Q: What does scalar-relativistic r²SCAN give for a neutral Ga atom interacting with a neutral Ge atom in vacuum (Φ = V/VC, with VC the bare-nucleus Coulomb repulsion, lowest electronic state found) (remark: not checked against measurements)?
A: The ratio of the interatomic potential to the unscreened nuclear Coulomb repulsion at 2 Å is -0.000186 and the ratio of the interatomic potential to the unscreened nuclear Coulomb repulsion at 2.2 Å is -0.000352.